Computed values

1. MoO3Cl (space group P1, triclinic): r2SCAN+rVV10 formation energy -1.63 eV atom⁻¹
2. alpha-copper(II) hypophosphite: r2SCAN+rVV10 valence band edge splitting ΔEv between spin channels 0.03 eV, energy separation between the spin-up and spin-down conduction band minima 3.43 eV
3. C6H4CdN2O4S3 (space group P212121, orthorhombic): r2SCAN+rVV10 conduction-band effective mass 15.00 m0
4. AgCoSe2 (space group R3m, rhombohedral): HSE06 calculated Eg 0.75 eV
5. Li5ThP3 (space group Cmcm, orthorhombic): r2SCAN me* along a 0.29 m0, electron effective mass along c 0.30 m0, electron effective mass along b 2.4 m0
6. Sc2Ni3RhSi4 (space group P-4m2, tetragonal): r2SCAN mean interband ε″ (800–2500 nm) 26
7. Ca7Cu3 (space group P63mc, hexagonal): r2SCAN mean atoms-in-molecules (AIM) charge on Ca 1.06 e, mean atoms-in-molecules (AIM) charge on Cu -2.43 e
8. Zr3Ru5Si2 (space group P4/mbm, tetragonal): r2SCAN mean Zr Bader volume 13.2 Å3, mean Ru Bader volume 19.7 Å3, mean Si Bader volume 10.0 Å3
9. C7H13N3O3 (space group P-1, triclinic): r2SCAN+rVV10 C 2p electron count per atom (filled states) 2.6, VBM-referenced center of mass of the occupied C 2p partial DOS -5.21 eV, H 1s electron count per atom (filled states) 0.6, VBM-referenced center of mass of the occupied H 1s partial DOS -5.50 eV, O 2p electron count per atom (filled states) 4.8, VBM-referenced center of mass of the occupied O 2p partial DOS -3.08 eV
10. Ca5Pd2Ga (space group I4/mcm, tetragonal): r2SCAN B0 39 GPa
11. BaPtAuBiSb (space group P21/m, monoclinic): r2SCAN+rVV10 dNN(Pt–Sb) 2.61 angstrom, dNN(Pt–Bi) 2.80 angstrom, dNN(Au–Sb) 2.84 angstrom, dNN(Ba–Au) 3.53 angstrom
12. ordered Ba2SiTe2.5Se1.5 (space group P1, triclinic): r2SCAN+rVV10 shifted to the HSE06 gap calculated onset–gap separation (E_onset − E_gap) 0.40 eV, direct absorption onset at α = 10 μm⁻¹ 3.06 eV, optical absorption coefficient for vertical transitions at a wavelength of 589 nm 0.00 per μm, maximum theoretical PV efficiency for a 0.5-micrometer-thick absorber (direct absorption only) 11.8 %
13. Mg2Ni3As (space group P63/mmc, hexagonal): r2SCAN ħω_p 2.75 eV, vF,rms 3.39 ×10⁵ m/s, resistivity–mean free path product (ρλ) 24.1 ×10⁻¹⁶ Ω m², min. plasma freq. 2.27 eV, maximum Drude plasma frequency 3.53 eV, ρ0λ along the best axis 15.7 ×10⁻¹⁶ Ω m²
14. V6PtAs (space group Pm-3, cubic): r2SCAN mean atoms-in-molecules (AIM) charge on V 0.64 e, mean atoms-in-molecules (AIM) charge on Pt -2.33 e, mean atoms-in-molecules (AIM) charge on As -1.52 e
15. Sr2CaAl2Sb4 (space group C2/m, monoclinic): r2SCAN+rVV10 real part ε1 of the complex permittivity for 633 nm light 15, ε2 at 633 nm 8.5
16. CaInBr3 (space group Cmcm, orthorhombic): r2SCAN+rVV10 shifted to the HSE06 gap refractive index n along [100] at λ = 589 nm 2.11, refractive index nb at 589 nm 2.12, c-axis refractive index at 589 nm 2.10
17. Na2AgIrF8 (space group P2/m, monoclinic): r2SCAN calculated Eg 0.46 eV
18. Mn5Pd6Au (space group Immm, orthorhombic): r2SCAN net spin moment 0.00 μB/atom
19. FeZn3 (space group Pm-3m, cubic): r2SCAN (remark: metallic, and in good metals electrons carry most of the heat) Pugh's ratio B/G 2.08, speed of sound (longitudinal) 4.95 km/s, transverse speed of sound 2.68 km/s, average sound velocity 2.99 km/s, Debye temp. 378 K, minimum lattice thermal conductivity κ_min 1.0 W/mK
20. LaCu3Se3 (space group P-31m, trigonal): r2SCAN shifted to the HSE06 gap refractive index in the long-wavelength limit 2.97, electronic contribution to the dielectric constant 8.80, index of refraction at 589 nm 3.54, Δn (long-wavelength limit) 0.132, birefringence at 589 nm 0.260, direct absorption onset at α = 1 μm⁻¹ 2.29 eV
21. ScCr2C2 (space group Fddd): r2SCAN+SOC m_orb(Cr) for M ∥ b -0.007 μ_B, Cr orbital magnetic moment (spin quantization axis along c) -0.007 μ_B
22. SrBi2Sb (space group P4/mmm): r2SCAN+rVV10 mean atoms-in-molecules (AIM) charge on Sr 1.35 e, mean atoms-in-molecules (AIM) charge on Bi -0.33 e, mean atoms-in-molecules (AIM) charge on Sb -0.68 e
23. CrV2O5 (space group Cc, monoclinic): r2SCAN+U formation energy -2.47 eV atom⁻¹
24. Rb2PbGeCl6 (space group P1, triclinic): r2SCAN+rVV10 hole mass 11° off [1−1−1] 0.20 m0, hole mass 2° off [01−1] 0.28 m0, hole effective mass mh* at 12° from [100] 0.29 m0
25. Ba2YS3 (space group C2/m, monoclinic): r2SCAN+rVV10 interband ε2 at 3 eV 0.36, interband ε2 at 5 eV 3.7
26. La6Ni2Ru (space group P21/c): r2SCAN product of resistivity and electron mean free path along the least favourable axis 33.6 ×10⁻¹⁶ Ω m²
27. BaLaMg6 (space group Amm2, orthorhombic): r2SCAN mean atoms-in-molecules (AIM) charge on Ba 0.87 e, mean atoms-in-molecules (AIM) charge on La 0.83 e, mean atoms-in-molecules (AIM) charge on Mg -0.28 e
28. Sc4Ni2InGe4 (space group C2/m, monoclinic): r2SCAN interband ε2 at 3 eV 16, interband ε2 at 5 eV 9.3
29. Ba7Pd2Ag2 (space group Imm2, orthorhombic): r2SCAN product of resistivity and electron mean free path along the least favourable axis 47.7 ×10⁻¹⁶ Ω m², spin polarisation of the current -14 %
30. Rb3NaIr2O9 (space group P63/mmc, hexagonal): r2SCAN DOS at EF 0.56 per eV per atom
31. CaYbI4 (space group P2/m, monoclinic): r2SCAN shifted to the HSE06 gap+SOC calculated onset–gap separation (E_onset − E_gap) 0.01 eV, direct absorption onset at α = 10 μm⁻¹ 6.73 eV, optical absorption coefficient for vertical transitions at a wavelength of 589 nm 0.00 per μm, maximum theoretical PV efficiency for a 0.5-micrometer-thick absorber (direct absorption only) 11.9 %
32. Ca2Mg3Pt2 (space group C2/m, monoclinic): r2SCAN hyperbolic window width 0.00 eV, mean interband ε″ (800–2500 nm) 35